## underdense amorphous InGaZnO4 of density 4.75 g/cm³, O atom (bonded to 2 Ga and 1 Zn at 1.83 to 2.06 Å), non-defective cell, melt-quench realization 5
HSE06 on r²SCAN geometries results
remark: such values missed their lab check; a learned potential made the glass
quadrupole coupling C_Q of ¹⁷O: 5.64 MHz